Simulation summary

When NiO₄S (space group P2₁/m, No. 11) (evaluated at temperature T = 600 K) is calculated with r2SCAN+U+rVV10, the cubic-to-harmonic force ratio in percent at classical thermal displacements is 18, the percentage share of four-phonon interactions in the scattering of heat-conducting phonons is 17 and the wave-like tunneling share of κL in percent is 11. We ran r2SCAN+U on MoO₆ScW (space group P3̄1c, No. 163) (evaluated at temperature T = 600 K) and found that its cubic-to-harmonic force ratio in percent at classical thermal displacements is 20, its percentage share of four-phonon interactions in the scattering of heat-conducting phonons is 7 and its wave-like tunneling share of κL in percent is 11. When MnSO3 (space group R-3) (at 600 K) is calculated with r2SCAN+U, the cubic-to-harmonic force ratio in percent at classical thermal displacements is 20, the percentage share of four-phonon interactions in the scattering of heat-conducting phonons is 14 and the wave-like tunneling share of κL in percent is 42. We ran r2SCAN+rVV10 on P₃ScSr₃ (space group Pnma, No. 62) (evaluated at temperature T = 300 K) and found that its cubic-to-harmonic force ratio in percent at classical thermal displacements is 17, its percentage share of four-phonon interactions in the scattering of heat-conducting phonons is 7 and its wave-like tunneling share of κL in percent is 9. We ran r²SCAN on AgHfO₇Si₂ (space group C2, No. 5) (evaluated at temperature T = 300 K) and found that its cubic-to-harmonic force ratio in percent at classical thermal displacements is 14, its percentage share of four-phonon interactions in the scattering of heat-conducting phonons is 18 and its wave-like tunneling share of κL in percent is 14. When CuSeSrTe₂Y (space group Cmcm, No. 63) (evaluated at temperature T = 300 K) is calculated with r2SCAN+rVV10, the cubic-to-harmonic force ratio in percent at classical thermal displacements is 21, the percentage share of four-phonon interactions in the scattering of heat-conducting phonons is 11 and the wave-like tunneling share of κL in percent is 10. When grossite Al₄CaO₇ (evaluated at temperature T = 300 K) is calculated with r²SCAN, the cubic-to-harmonic force ratio in percent at classical thermal displacements is 14, the percentage share of four-phonon interactions in the scattering of heat-conducting phonons is 10 and the wave-like tunneling share of κL in percent is 12. When CaSn(BO3)2 (space group R-3) (at 600 K) is calculated with r²SCAN, the cubic-to-harmonic force ratio in percent at classical thermal displacements is 19, the percentage share of four-phonon interactions in the scattering of heat-conducting phonons is 9 and the wave-like tunneling share of κL in percent is 8. When CrO₄Ta (space group I4₁md, No. 109) (evaluated at temperature T = 300 K) is calculated with r2SCAN+U, the cubic-to-harmonic force ratio in percent at classical thermal displacements is 14, the percentage share of four-phonon interactions in the scattering of heat-conducting phonons is 4 and the wave-like tunneling share of κL in percent is 3. When CaZnSiO4·H2O (space group Cc) (at 300 K) is calculated with r²SCAN, the cubic-to-harmonic force ratio in percent at classical thermal displacements is 16, the percentage share of four-phonon interactions in the scattering of heat-conducting phonons is 8 and the wave-like tunneling share of κL in percent is 8. We ran r²SCAN on alpha-CdCrO₄ (evaluated at temperature T = 300 K) and found that its cubic-to-harmonic force ratio in percent at classical thermal displacements is 14, its percentage share of four-phonon interactions in the scattering of heat-conducting phonons is 18 and its wave-like tunneling share of κL in percent is 6. We ran r²SCAN on Ba₇Nb₄O₂₁Ti₂ (space group R3̄m, No. 166) (evaluated at temperature T = 300 K) and found that its cubic-to-harmonic force ratio in percent at classical thermal displacements is 15, its percentage share of four-phonon interactions in the scattering of heat-conducting phonons is 7 and its wave-like tunneling share of κL in percent is 19.